DFT results

Q: What does MACE-MPA-0 (machine-learned potential) give for a H dopant on an O site in rhombohedral BaTiO3 (1/21 substitution)?
A: The substitutional energy is 3.83 eV.

Task: estimate the PBEsol result for the (110) face of orthorhombic Rb2PdF3Cl (space group Amm2) (d_slab = 5.3 Å).
Answer: CBM depth below vacuum 3.26 eV